Simulation summary

At the DFT-HSE06 level, Rb2ZnCdOSe2 (Cm) (remark: doubtful: it includes the strain energy of another functional's geometry) shows an energy of mixing from Rb2Cd2OSe2 and Rb2Zn2OSe2 in the C2/m structure of 7.856 meV/atom.